crystal & symmetry & functional & single-crystal elastic constant C44 [GPa] & single-crystal elastic constant C55 [GPa] & single-crystal elastic constant C66 [GPa] & single-crystal elastic constant C15 [GPa] & single-crystal elastic constant C25 [GPa] & single-crystal elastic constant C35 [GPa] \\
\hline
Ba2LaFeO5 & P21/c & r2SCAN+U & 30.4 & 36.8 & 28.5 & 5.1 & -0.6 & 0.2 \\